Simulation summary

monoclinic C6N4 [P21/c], under biaxial strain of -0.8% in the (010) plane by MVS (remark: doubtful) -> hole eff. mass (directional harmonic avg.) 2.018 m_0
ZrS2, 2D form by LDA -> hole eff. mass (directional harmonic avg.) 0.249 m_0
monoclinic TiSnPt2S8 [C2/m], +0.8% axial strain in the [001] direction by GGA-PBEsol (remark: doubtful) -> hole eff. mass (directional harmonic avg.) 0.606 m_0
rhombohedral SrBr2 [R-3m] by MS1 -> hole eff. mass (directional harmonic avg.) 1.017 m_0
NaHS [Pmc21] by TASK (remark: doubtful) -> hole eff. mass (directional harmonic avg.) 1.986 m_0
trigonal Cu2SrSe2 [P-3m1] by LDA (VWN) -> hole eff. mass (directional harmonic avg.) 0.163 m_0
orthorhombic MgHg2Zn2Te5 [C222] by GGA-PBEsol (remark: doubtful: it relaxed to a cell whose proportions differ from the given one's by over 8%) -> hole eff. mass (directional harmonic avg.) 0.107 m_0, energy per atom referenced to the I-4m2 atomic arrangement 0.919 meV per atom
monoclinic ordered Ge0.125Si0.875 [Cm], under biaxial strain of +0.8% in the (010) plane by GFN1-xTB (tight binding) -> hole eff. mass (directional harmonic avg.) 0.286 m_0, energy difference ΔE with respect to the unstrained lattice 1.444 meV per atom, mean in-plane stress (negative in compression) 1.291 GPa